DFT results

With LC-ωPBE-D3(BJ)/SMD//B3LYP-D4, we obtain for the reaction in which H2O2 oxidizes the Si-Si bond of the silicon model cluster SiHF2-SiH3 in water (with 3 extra water molecules treated explicitly, 1 mol L⁻¹ etchant, oxidation via a multistep mechanism) (remark: this method missed its lab check) a free energy of the pre-reaction complex with respect to the isolated reactants at 25 °C of 29.5 kJ/mol, a free energy of TS1 (Si–O formation with H transfer) relative to the isolated reactants at 25 °C of 35.6 kJ/mol, a Gibbs free energy of the intermediate (adduct) relative to the separated reactants at 25 °C of 32.5 kJ/mol, a G(TS2) − G(separated reactants) for Si–O bond making, Si–Si and O–O bond breaking and H transfer at 25 °C of 76.2 kJ/mol and a product-complex free energy at 25 °C, referenced to the free reactants of -506.4 kJ/mol.
With rev-vdW-DF2, we obtain for the reaction CH3CH* → CH3* + CH* on Si-terminated TiSi(210) (axes b < c < a) (remark: this method missed its lab check) an activation energy from the adsorbed reactant of 1.71 eV.
Calculations on one N atom filling a monovacancy 4.2 Å beneath the Ru(0001) surface (relaxed N position: off-site) with rev-vdW-DF2 yield a Δz of N from the topmost clean-surface atoms (positive outward) of -5.10 Å, a deviation of the nitrogen atom from the regular lattice position of 1.74 Å, a shortest N–Ru distance of 1.97 Å, a q_Bader(N) of -0.94 e and a maximum atomic displacement d_max in the host of 0.13 Å.
Calculations on CH2 adsorbed on Pt(111) with rev-vdW-DF2 yield a net QTAIM charge on the adsorbate of -0.04 e, an adsorption-induced work function change at a coverage of one adsorbate per 1.29 nm² of -0.25 eV and a highest-frequency harmonic mode of the adsorbate of 3012 1/cm.
Calculations on an O vacancy (charge +1; the missing O was bonded to 1 In, 1 Ga and 2 Zn; nearest metals Zn at 1.8 Å, Zn at 1.8 Å, In at 2.6 Å, Ga at 2.9 Å and Zn at 3.5 Å) in amorphous phase of In-Ga-Zn-O with 5:1:6 cation stoichiometry with LAK on r²SCAN geometries (remark: not checked against measurements; a learned potential made the glass; it may ionize in a larger cell; this form is never the stable one in HSE06) yield an rms width of the whole ESR spectrum from In, Ga and H hyperfine coupling of 13.0 mT, a standard deviation of the full EPR spectrum due to In, Ga and H hyperfine splittings excluding the largest-contributing nucleus of 10.6 mT and a spin PR (fraction of the ~160-atom supercell) of 0.070.
Calculations on the reaction 1/2 I2(g) → I(surface) on clean Ir(111) surface after uptake of 1.3 I atoms/nm² (in-plane supercell area: 0.76 nm2) with rev-vdW-DF2//r²SCAN+rVV10 (remark: r2SCAN+rVV10 missed its lab check) yield an integral reaction energy at this coverage, averaged from zero coverage of -1.98 eV.
Calculations on one Mg atom on free-standing monolayer 1T-ZrS2 with two S vacancies, one in each face and as close as they can be (where it lands, in a periodic sheet of 46 atoms) with r²SCAN+rVV10 (remark: the spin state depends on the k-mesh) yield a HOMO energy relative to the vacuum level on the atom's side of -4.84 eV and a LUMO energy relative to the vacuum level on the atom's side of -4.70 eV.
Calculations on the reaction Al(iPr-amd)Cl* → AlCl* + iPr-amd* on Al-terminated θ-CuAl2(001) (iPr-amd: N,N'-diisopropylacetamidinate) with RPBE//rev-vdW-DF2 (remark: this method puts whole depositions too far uphill) yield a reaction energy at infinite separation of the adsorbed species of -0.14 eV.
With r²SCAN with HSE06 band edges + a hydrogenic model with r²SCAN's band mass, we obtain for Cl on C's site in 3C-SiC [F-43m] (in the growth that favours it most, with chemical potentials relative to the elements of -1.8 eV for Cl and -0.59 eV for C) (remark: not converged with the cell's size; not checked against measurements) a formation energy (charge 0, Fermi level at VBM) of 6.54 eV.
With PBE0-D3(BJ) on r²SCAN+rVV10 geometries, we obtain for the reaction Si-C + HF → Si-F + H-C of one molecule with one Si-C bond in non-crystalline SiCN hydrogenated to 21 at.% H (cell formula Si46N32C26H28) (at one typical 1.88 Å bond of the attacked SiC4 unit, leaving-group C attached to 1 H and 3 Si, its other bonds at 92°, 113° and 137° to this one) (remark: not checked against measurements; the glass is a bond-switching model; this glass's gap and easiest reactions may be those of defects) an insertion energy of the intact molecule from the gas phase to a site beside the bond in the empty glass of -0.04 eV.
Calculations on near-interfacial V_O defect with one H atom added, a-SiO2 on a-InGaZnO4 (distance from interface 1 into the amorphous InGaZnO4: 3.3 Å) with HISS (remark: one site in one model; the glass itself may hold the carrier; the passivant doesn't stay bonded at the defect; includes a wider rearrangement of the stack; its depth differs with its charge; the same calculation in HSE06 missed its lab check) yield a (+3/+1) charge transition level above the VBM of amorphous InGaZnO4 of 3.19 eV.
Calculations on the Σ57 (227)[1-10] symmetric tilt grain boundary in CsCl-type NiAl with r²SCAN + Landauer transport (remark: this method missed its lab check on pure metals' clean boundaries) yield a RA product of 0.518 fΩ m², an average electron reflection coefficient of 34.3 % and a Landauer–Büttiker conductance per unit area of 0.6632 ×10¹⁵ S/m².
Calculations on an In atom (bonded to 6 O; 3.28 Å from the defect) at interstitial H (charge +1; as a hydroxyl; nearest metals In at 2.4 Å, In at 2.7 Å, In at 2.8 Å, In at 2.9 Å and In at 3.3 Å) in indium zinc oxide (amorphous, 2 In per 1 Zn) with r2SCAN (remark: such values missed their lab check, which had only other elements; a learned potential made the glass; the sign means little, as η is near 1) yield a ¹¹⁵In C_Q of 172 MHz and a ηQ of 0.98.
With RPBE//rev-vdW-DF2, we obtain for CH3 adlayer on the Co/Si-terminated CoSi2(110) surface (periodic surface cell of 1.21 square nanometres) (remark: not checked against measurements) a mean energy of adsorption per adsorbed species at 0.8 nm⁻² (more negative = stronger binding, zero = unbound) of -1.82 eV, a mean energy of adsorption per adsorbed species at 3.3 nm⁻² (more negative = stronger binding, zero = unbound) of -1.68 eV, a mean energy of adsorption per adsorbed species at 4.9 nm⁻² (more negative = stronger binding, zero = unbound) of -1.66 eV, a mean energy of adsorption per adsorbed species at 6.6 nm⁻² (more negative = stronger binding, zero = unbound) of -1.56 eV, a mean energy of adsorption per adsorbed species at 8.2 nm⁻² (more negative = stronger binding, zero = unbound) of -1.44 eV and a mean energy of adsorption per adsorbed species at 9.9 nm⁻² (more negative = stronger binding, zero = unbound) of -1.32 eV.
With PBEsol on rescaled r²SCAN geometries, we obtain for cleavage on the (111) plane of CoAl [Pm-3m] (cut between atomic planes 0.81 Å apart, with Al outermost on one side and Co on the other) (remark: not checked against measurements; may be of another magnetic state) a work of cleavage into two relaxed (1×1) surfaces of 5.98 J m-2, an unrelaxed work of separation (both surfaces combined) of 6.16 J m-2 and a maximum traction under rigid separation (estimated at the r2SCAN peak-traction opening) of 36.4 GPa.
With r²SCAN+rVV10, we obtain for a substrate-free ZrO2 film 5 cation layers thick, cut parallel to the (101) plane of the tetragonal P42/nmc crystal (indexed with a = 3.6 Å, b = 3.6 Å, c = 5.2 Å, coverage of 1 HCl per 45 Å² on each surface) (remark: not checked against measurements) an eff. coordination no., cation layer 1 from the surface, avg. of both faces of 5.9, an eff. coordination no., cation layer 2 from the surface, avg. of both faces of 6.7 and an eff. coordination no., cation layer 3 from the surface, avg. of both faces of 6.7.
Calculations on cleavage of the Si–O bond in Si(CH3)(OH)2-OH, a molecular model of low-k organosilicate glass, by the HF2⁻ ion in water (3 extra explicit H2O, [etchant] = 1 M, associative pathway) with ωB97M-V/C-PCM//B3LYP-D4 (remark: this method missed its lab check; the change with temperature is unreliable) yield a log10 of the reaction rate per bond in 1/s from the Eyring equation at 80 °C with 1 M etchant of 1.3.
With transition-state theory with Eckart tunneling on PBE0-D3(BJ)//ωB97X-D3(BJ), we obtain for the metathesis reaction WF6 + Al(CH3)3 → W(CH3)F5 + Al(CH3)2F in the gas phase (remark: not checked against measurements) a log₁₀[k∞(100 °C)/(cm³ molec⁻¹ s⁻¹)] of -18.0, a log₁₀[k∞(200 °C)/(cm³ molec⁻¹ s⁻¹)] of -17.3, a log₁₀[k∞(300 °C)/(cm³ molec⁻¹ s⁻¹)] of -16.8 and a log₁₀[k∞(400 °C)/(cm³ molec⁻¹ s⁻¹)] of -16.5.
With RPBE//r²SCAN+rVV10, we obtain for the removal of one surface atom as AgCl(g) on clean Ag(111) surface after uptake of 4.6 Cl atoms/nm² (in-plane supercell area: 0.86 nm2) (remark: not checked against measurements; an upper bound) a removal energy at the easiest site found, with any ligands taken from the surface of 1.77 eV.
Calculations on the reaction 5 TaF5(g) + 37/4 SiCl4(g) + 37/2 H2(g) → Ta5Si3(s) + 25/4 SiF4(g) + 37 HCl(g) with optB88-vdW//rev-vdW-DF2 (remark: this method missed its lab check, putting depositions too far uphill) yield a ΔE_rxn (electronic) of 20.56 eV, a reaction free energy at 200 °C with each gas at 1 bar of 13.34 eV, a reaction free energy at 300 °C with each gas at 1 bar of 11.79 eV and a reaction free energy at 400 °C with each gas at 1 bar of 10.27 eV.
Calculations on P on Hf's site in monoclinic HfO2 [P21/c] (net spin 0 μB at charge +1 and 1 μB at charge 0, in a metastable form at charge +1) with HISS (remark: one charge is never the lowest (negative U); this method missed its lab check) yield a trap level Et − Ev (+1/0) of 3.84 eV and a trap depth Ec − Et (+1/0) of 2.74 eV.
With CCSD(T)//ωB97X-D3(BJ), we obtain for dissociative ionization of gas-phase SnF2Br2 by electron impact to give SnFBr2⁺ + F + 2e⁻ (remark: not checked against measurements) a thermodynamic threshold (T = 0 K) of 13.32 eV.
With r²SCAN+rVV10, we obtain for a free-standing (001) slab of polar orthorhombic (Pca21) Hf0.5Zr0.5O2 with 4 cation layers (in-plane cell relaxed, areas from the as-cut cell, no adsorbates, polar axis along [001], Hf and Zr on alternating planes, faces identified by the as-cut polarization) (remark: not checked against measurements; the film left that phase as it relaxed, and what it became depends on the search) a lower principal in-plane strain from the bulk's lattice (positive if tensile) of -8.29 %, a higher principal in-plane strain from the bulk's lattice (positive if tensile) of 7.05 % and an energy gained by relaxing the in-plane lattice of 235.8 meV per cation.
Calculations on interstitial H near the monoclinic HfO2(001)/amorphous SiO2 interface (1.6 Å into the amorphous SiO2 from interface 1, bonded to 1 O at charge +1, bonded to 1 Si at charge -1, Fermi level at the VBM of monoclinic HfO2, against H2 molecules) with r2SCAN (remark: one site in one model; includes a wider rearrangement of the stack; the H stays a proton, with its electrons on the stack's own atoms; not checked against measurements) yield a formation energy of the 0 charge state of 1.41 eV.
With HSE06 on r²SCAN geometries, we obtain for an O atom (neighbours Ga at 1.86 Å (which has 4 O), Zn at 1.98 Å (4 O), Zn at 2.01 Å (3 O); 3.25 Å from the defect) at an O vacancy (charge +1; the missing O was bonded to 2 Ga and 2 Zn; nearest metals Ga at 1.6 Å, Zn at 1.9 Å, Zn at 2.4 Å, Ga at 2.4 Å and Zn at 3.5 Å) in amorphous-phase InGaZnO4 (remark: not checked against measurements; a learned potential made the glass; this form is never the stable one in HSE06) a ¹⁷O isotropic hfcc of -42.7 MHz, a ¹⁷O hyperfine tensor eigenvalue closest to zero of -33.6 MHz, a ¹⁷O HFC tensor principal value of intermediate magnitude of -33.7 MHz and a largest-magnitude ¹⁷O A-tensor principal component of -60.7 MHz.
Calculations on Hf on Si's site paired with one Si vacancy in dihafnium silicide [I4/mcm] with r2SCAN (remark: not checked against measurements; a lower path may exist) yield a pressure derivative of the migration enthalpy, ∂Hm/∂p, for jumps within the basal plane of 14.0 Å3, a harmonic TST attempt frequency (Vineyard) for basal-plane hops of 180 THz and a magnitude of the imaginary frequency at the saddle point for basal-plane migration of 4.7 THz.
Calculations on the gas-phase reaction Ag(EtCp) → Ag + EtCp with a collision-limit estimate on r²SCAN-D4//PBE0-D3(BJ) (remark: not checked against measurements) yield a maximum possible log10 k∞ at 200 °C, k∞ in s⁻¹ of 1.2, a maximum possible log10 k∞ at 300 °C, k∞ in s⁻¹ of 3.9 and a maximum possible log10 k∞ at 400 °C, k∞ in s⁻¹ of 5.7.
With PBEsol on r²SCAN geometries, we obtain for the inversion domain boundary of the type IDB* on (10-10) in indium arsenide [P63mc] (remark: not checked against measurements) a fault energy per unit area of 143 mJ/m².
With harmonic transition-state theory on r²SCAN+rVV10//rev-vdW-DF2, we obtain for the reaction Al(CH3)2Cl* + RhCl(PF3)2* → Al(CH3)2Cl2* + Rh(PF3)2* on Al/Rh-terminated RhAl(110) (remark: the same calculation in rev-vdW-DF2 missed its lab check on barriers; only an estimate, as no saddle converged; further bonds break past the saddle) a log10 of the forward rate constant in site⁻¹ s⁻¹ at 200 °C and unit coverages of -2.4, a log10 of the forward rate constant in site⁻¹ s⁻¹ at 300 °C and unit coverages of 0.3, a log10 of the forward rate constant in site⁻¹ s⁻¹ at 400 °C and unit coverages of 2.2 and a log10 of the reverse rate constant in s⁻¹ at 300 °C, per site at unit coverages of -4.0.
With a mean-field microkinetic model on r²SCAN+rVV10//rev-vdW-DF2 (worse than guessing on published processes), we obtain for thermal-mode ALD Mo on Mo(110) (precursor: Mo(C6H6)(CO)3, co-reactant: N2H4) (doses: 10 Pa for 2 s then 100 Pa for 10 s, with 5 s purges) (remark: this model missed its lab check; the model has no sink for the precursor's carbon, so any that stays limits growth; saturation is unsure, as dense layers rebuild the surface; no growth of Mo, with solid MoC favoured; that may be false, as this functional puts deposition too far uphill; the precursor alone deposits more if its residues can form a compound) a net Mo atom uptake per ALD cycle at 400 °C of 0.044 atoms/nm².
With r²SCAN+rVV10, we obtain for the band of the antisymmetric N-H stretch of weakly hydrogen-bonded NH2 bonded to Al (6 modes per cell) on AlN(10-10) with 1 ML NH2 atop surface Al and 1 ML H atop surface N (one per site) (slab model with a cell area of 0.9 nm²) a mean bond length ⟨r⟩ of the stretching bonds of 1.013 Å and a k∥ (Cartesian, interatomic, along the bond) of 41.3 eV/Å².
With r²SCAN+rVV10, we obtain for a loss peak (mostly the Ge-H stretch of GeH bonded to three Si) in the infrared difference spectrum (after less before, reacting groups only, field normal to the surface, 20 cm-1 line width) of the step H* + H* → H2(g) (at neighbouring atoms of two dimers in one row (Si-H and Ge-H)) on (2×1)-reconstructed Si(001) with all other surface sites left bare (slab model with a cell area of 2.4 nm²) (remark: the product may have lower forms) a harmonic frequency of 2086 1/cm.